{"compound": "rock-salt SnSb", "space_group": "Fm-3m", "system": "(111) surface, ending in half a plane of Sn over Sb", "method": "r2SCAN+rVV10", "isotropic surface stress f (tensile positive) [N/m]": 0.8}
{"compound": "Mg4TiN4", "space_group": "P-1", "system": "interstitial hydrogen atom", "method": "HSE06", "transition level ε(1+/1-) measured from the VBM [eV]": 2.08, "transition level ε(1+/1-) measured down from the CBM [eV]": 0.70}
{"compound": "MgNbRu2", "space_group": "P4/mmm", "system": "(001) surface, ending in Mg over Ru", "method": "r²SCAN", "vacuum work function [eV]": 3.2}
{"compound": "NASICON-type RbZr2(PO4)3", "system": "rubidium self-interstitial", "method": "r2SCAN with HSE06 band edges", "remark": "further charges may be stable", "zero-phonon line (ZPL) for hole capture at q = 0 [eV]": 5.04, "Franck–Condon relaxation energy on hole trapping by the 0 charge state [eV]": 1.15, "average phonon energy for hole capture in charge state 0 [meV]": 98, "classical barrier for nonradiative hole capture in charge state 0 [eV]": 3.29, "photoluminescence peak energy for radiative recombination of a valence-band hole with the defect in charge state 0 [eV]": 3.89, "emission linewidth at 300 K for hole capture by the 0 charge state [eV]": 0.81}